{"formula": "cubic LaSe(100)/cubic LaS(100) interface", "xc": "r²SCAN+rVV10", "work of separation [J/m²]": 1.58, "shortest distance across [Å]": 2.92, "contact potential [eV]": 0.384}
{"formula": "face-centered cubic Al(111)/hexagonal MgTe(11-20) interface", "xc": "r²SCAN+rVV10", "remark": "this method failed a lab check: work of separation", "work of separation [J/m²]": 0.419}
{"formula": "Ag4Cd3Sn", "sg": "Pmma, no. 51", "case": "compare: mixture", "xc": "RPBE against the same mixture relaxed again", "energy in RPBE above the mixture of its competing phases [meV per atom]": 28}
{"formula": "Zn/Ge(110) interface", "xc": "r²SCAN with HSE06 band edges", "electron barrier [eV]": 0.579, "hole barrier [eV]": 0.0740}
{"formula": "hexagonal Mg(0001)/cubic LaB6(111) interface", "xc": "r²SCAN+rVV10", "work of separation [J/m²]": 1.16, "shortest distance across [Å]": 2.40, "contact potential [eV]": 0.0310}
{"formula": "P3121 IrGe4(10-11) on Pa-3 MgSe2(100)", "xc": "r²SCAN+rVV10", "shortest distance across [Å]": 2.38, "interface dipole [eV]": -0.325}
{"formula": "cubic InP(111)A/hexagonal Na3As(0001) interface, lattice match 2", "xc": "r²SCAN+rVV10", "work of separation [J/m²]": 0.983, "shortest distance across [Å]": 2.67, "interface dipole [eV]": 2.22}
{"formula": "β-ThCl4(001)/cubic BaSnO3(100), lattice match 2", "xc": "r²SCAN+rVV10 with HSE06 band edges", "valence offset (film less substrate) [eV]": -0.422, "conduction offset (film less substrate) [eV]": 2.07}